* orthorhombic SnHgCu<sub>2</sub>Se<sub>2</sub>Te<sub>2</sub> in Fmm2, uniaxial strain ∥ [010]: -1%: HSE06 elastic strain energy 0.508 meV/atom, applied uniaxial stress (σ > 0 for tension) -0.590 GPa
* orthorhombic K<sub>2</sub>SICl<sub>3</sub>Br<sub>2</sub> in Fmm2: LDA computed band gap E<sub>g</sub> 0.81 eV
* CrB-type ScSi, 2.5 GPa: r2SCAN-L electronic DOS in a window of about ±0.2 eV centered on the Fermi energy 0.506 states/eV per atom, Fermi-surface average of v<sub>F</sub> 4.350 10⁵ m/s
* hexagonal Pd<sub>3</sub>ZrSi<sub>2</sub> in P6/mmm: PBEsol theoretical density 8.256 g/cm^3, mean nearest-neighbour distance 2.551 Å, unit-cell edge length a 5.349 Å, unit cell dimension c 3.788 Å, mean distance between the palladium site and the 8 closest atoms 2.559 Å